rev-vdW-DF2 gives COH adsorbed on the Ru(10$\bar{1}$1) surface (remark: this method missed its lab check) a formation energy referenced to gas-phase CH$_{4}$, H$_{2}$O and H$_{2}$ of 0.48 eV.

r²SCAN-D4//PBE0-D3(BJ) predicts that the gas-phase reaction Zr(iPr)(OMe)3 → ZrH(OMe)3 + propene (remark: not checked against measurements) has a single-step barrier height in enthalpy at 298 K of 122.7 kJ mol⁻¹.

transition-state theory on r²SCAN+rVV10 predicts that the reaction Hf(NMe2)4 → Hf(NMe2)3* + NMe2* (Hf(NMe2)4 = tetrakis(dimethylamido)hafnium) at a full inhibitor layer of 3-hexyne (bound by hexyne → C6H9* + ½ H2; 3.4 per nm²) on bare W(110) (1.48 nm² cell, gas at 10 Pa) (remark: not checked against measurements; from a constrained structure, not a true saddle; with estimated vibrations) has a log10 of the attempt frequency for reaction from the adsorbed state in s⁻¹ at 250 °C of 8.2 and a log10 of the forward rate constant from the adsorbed state (s⁻¹) at 250 °C of -25.7.

DFT-HSE06 gives Re$_{3}$N [P$\bar{6}$m2] (remark: not checked against measurements) a product of bulk resistivity and electron mean free path for current along a, with constant mean free path of 10.8 ×10⁻¹⁶ Ω m², a (ρ₀λ)_c, constant mean free path of 6.31 ×10⁻¹⁶ Ω m² and a product of bulk resistivity and electron mean free path, averaged over current directions, with constant mean free path of 8.72 ×10⁻¹⁶ Ω m².

r²SCAN+rVV10 gives Mg substituting for Al paired with O substituting for N at the 180° domain wall on (11$\bar{2}$0) in wurtzite AlN (the armchair inversion boundary, charge 0, defect at (0.333, 0.667, 0) and (-0.333, 0.333, 0) of the non-polar parent's cell, one defect per 107 Å² of wall) (remark: not checked against measurements) a defect-to-DW binding energy (positive means attraction) of 0.098 eV and an abs(E$_{domain}$ 1 − E$_{domain}$ 2) of the defect of 0.000 eV.

PBEsol + Boltzmann transport with a constant mean free path gives NbRh [P4/mmm] (r2SCAN structure) (remark: the same calculation in r2SCAN missed its lab check; the lattice has imaginary phonons at 295 K in one or more functionals) a low-field Hall coefficient R$_{0}$ for H ∥ a at T = 295 K of 0.822 ×10⁻¹⁰ m³/C, an ordinary part of the weak-field Hall coefficient at 295 K for H//c (R$_{H}$ < 0 if electron-like) of 0.452 ×10⁻¹⁰ m³/C and an ordinary ⟨R$_{H}$⟩ (295 K, B → 0, orientation average) of 0.699 ×10⁻¹⁰ m³/C.

DFT-PBEsol predicts that Zn and Zr co-doped wurtzite GaN (8.33% and 8.33% of cation sites, respectively) ((0001) film at 0% biaxial strain, one quasi-random Ga40Zn4Zr4N48 cell) (remark: not checked against measurements) has a static k value perpendicular to the c-axis at fixed strain of 11.05 and an ε$_{zz}$ (static, z ∥ c) at constant strain of 13.79.

LAK on r²SCAN geometries predicts that a Ga atom (bonded to 4 O at 1.81 to 1.89 Å) in amorphous gallium zinc oxide with an atomic Ga:Zn ratio of 5:1 (defect-free, quenched sample 1) (remark: such values missed their lab check; a learned potential made the glass) has a ⁷¹Ga quadrupolar coupling constant C_Q of 22.9 MHz.

CCSD(T)//ωB97X-D3(BJ) predicts that the gas-phase ion-pair formation e⁻ + BMe2(NSi2H6) → BMe(NSi2H6)⁺ + CH3⁻ + e⁻ (remark: not checked against measurements) has a thermochemical threshold E$_{th}$(0 K) of 9.74 eV.

LDA on r²SCAN+rVV10 geometries predicts that an isolated slab with 4 metal-atom layers built from bulk P42/nmc ZrO$_{2}$ in the (112) orientation (indexed on a 3.6 × 3.6 × 5.2 Å cell, bare) (remark: not checked against measurements) has a bulk energy difference ΔE, parent phase minus monoclinic (P21/c) phase of 54.7 meV per cation.

rev-vdW-DF2 gives Ge on Sn's site beside a vacancy of S in free-standing monolayer 1T-SnS2 (remark: not checked against measurements) a formation energy when neutral (from diamond-structure Ge, α-Sn and α-S) of 1.95 eV.

r²SCAN with semicore states gives an O atom (bonded to 3 In and 1 Zn at 2.04 to 2.23 Å) in low-density non-crystalline InGaZnO$_{4}$ (mass density 4.75 g/cm³) (defect-free, quenched sample 7) (remark: such values missed their lab check; a learned potential made the glass) a ¹⁷O quadrupolar coupling constant C_Q of 2.59 MHz.